rev-vdW-DF2 predicts that TaH3 adsorbed on the N-terminated (10-11) surface of ε-TaN has a nearest surface N distance from adsorbate Ta of 2.03 Å, a shortest bond from adsorbate Ta to surface Ta of 2.81 Å, a nearest surface Ta distance from adsorbate H of 1.91 Å and a maximum Ta–H bond distance in the adsorbate of 1.93 Å.